Calculated properties

## ThCo2Ni3 [Cmmm, orthorhombic], (100) surface plane
r2SCAN results
surface energy: 2.09 J/m2

## Zr2Si [I4/mcm, tetragonal], (321) surface plane
r2SCAN results
surface energy: 2.22 J/m2

## ordered PbTe0.5Se0.5 [R-3m, rhombohedral], (21-34) surface plane
r²SCAN+rVV10 results
surface energy: 0.42 J/m2

## Zr5TiN6 [P63/mcm, hexagonal], (11-20) surface plane
r2SCAN results
surface energy: 2.00 J/m2

## Fe5Ni2 [R-3m, rhombohedral], (11-20) surface plane
r2SCAN results
surface energy: 2.25 J/m2

## BaMgSi [P4/nmm, tetragonal], (001) surface plane
r2SCAN results
surface energy: 0.29 J/m2

## MnFeAl [P63/mmc, hexagonal], (0001) surface plane
r2SCAN results
remark: perhaps lowered by a distortion
surface energy: 1.91 J/m2

## LaIn2Br5 [Pnma, orthorhombic], (100) surface plane
r2SCAN results
surface energy: 0.14 J/m2

## Sc4In2O9 [P-3c1, trigonal], (01-13) surface plane
r2SCAN results
surface energy: 1.52 J/m2

## half-Heusler MgCuBi [F-43m, cubic], (110) surface plane
r2SCAN results
surface energy: 0.69 J/m2

## L10 CoPt, (100) surface plane
r2SCAN results
surface energy: 2.20 J/m2

## half-Heusler ZrRhBi, (111) surface plane
r2SCAN results
remark: may be polar
surface energy: 1.67 J/m2

## NaAgCdS2 [P2/m, monoclinic], (100) surface plane
r²SCAN+rVV10 results
surface energy: 0.50 J/m2

## Fe5Co4Ge [C2/m], (310) surface
r2SCAN results
surface energy: 2.46 J/m2

## BaGdPd2P2 [P63/mmc], (0001) surface
r2SCAN results
surface energy: 0.97 J/m2

## Rb2S2 [P-62m], (10-10) surface
r2SCAN results
surface energy: 0.32 J/m2

## Rb6Au2Se [Immm, orthorhombic], (012) surface plane
r²SCAN+rVV10 results
surface energy: 0.22 J/m2

## Y3ZnIn2 [P4/mmm, tetragonal], (103) surface plane
PBEsol results
surface energy: 1.11 J/m2

## Ca3GaN [Pm-3m, cubic], (111) surface plane
r2SCAN results
surface energy: 0.80 J/m2

## KAg9Al2 [I41/amd, tetragonal], (110) surface plane
r2SCAN results
surface energy: 0.76 J/m2

## YCuPb [P63mc, hexagonal], (10-12) surface plane
r2SCAN results
surface energy: 1.10 J/m2

## Zr2NiAl3 [R-3m, rhombohedral], (12-32) surface plane
r2SCAN results
surface energy: 2.04 J/m2

## LiBH3 [C2/m, monoclinic], (001) surface plane
r²SCAN+rVV10 results
surface energy: 0.30 J/m2

## SrPd2In [Pnma, orthorhombic], (111) surface plane
r2SCAN results
remark: perhaps lowered by a distortion
surface energy: 0.88 J/m2

## ZnSiBi2 [I-42d, tetragonal], (213) surface plane
r²SCAN+rVV10 results
surface energy: 0.65 J/m2

## Cd2Si2Sb3P [C2], (30-1) surface
r2SCAN results
surface energy: 0.56 J/m2

## Ca2As3 [P2/c, monoclinic], (100) surface plane
r2SCAN results
surface energy: 0.60 J/m2

## NaScTe2 [R-3m], (0001) surface
r2SCAN results
surface energy: 0.43 J/m2

## MnCo3Ge2 [P-3m1, trigonal], (10-13) surface plane
r2SCAN results
surface energy: 1.62 J/m2

## Ta2V3B6 [Cmmm, orthorhombic], (151) surface plane
r2SCAN results
surface energy: 3.28 J/m2

## La5Sb4S [R-3m, rhombohedral], (10-17) surface plane
r2SCAN results
surface energy: 0.65 J/m2

## Sm2CoGa8 [P4/mmm, tetragonal], (113) surface plane, non-spin-polarized
r2SCAN results
surface energy: 1.09 J/m2